Task: estimate the r2SCANh result for orthorhombic sodium aluminum titanium oxide NaAl5Ti2O12 (No. 55).
Answer: magnetic moment per atom 0.0 Bohr magnetons per atom

Q: What does r2SCAN give for tetragonal strontium zirconium platinum germanide Sr2ZrPt7Ge3 (No. 119)?
A: The magnetic moment per atom is 0.0 Bohr magnetons per atom.

Q: What does HSE06+D3 give for monoclinic HfTeSe4 (No. 10)?
A: The magnetic moment per atom is 0.0 Bohr magnetons per atom.

Task: estimate the HSE06 result for monoclinic barium bismuth indium oxide Ba4BiInO8 (No. 12).
Answer: magnetic moment per atom 0.0 Bohr magnetons per atom

Q: What does r2SCAN give for tetragonal lithium praseodymium antimonide LiPrSb (No. 129) (remark: 4f moments left out)?
A: The magnetic moment per atom is 0.0 Bohr magnetons per atom.

Task: estimate the r2SCAN result for NaAgAs (Imm2).
Answer: magnetic moment per atom 0.0 Bohr magnetons per atom

Q: What does r2SCAN give for orthorhombic barium strontium uranium nitride BaSr2UN4 (No. 42)?
A: The magnetic moment per atom is 0.0 Bohr magnetons per atom.

Task: estimate the r2SCAN result for orthorhombic intermetallic Au2ZnAl2 (No. 59).
Answer: magnetic moment per atom 0.0 Bohr magnetons per atom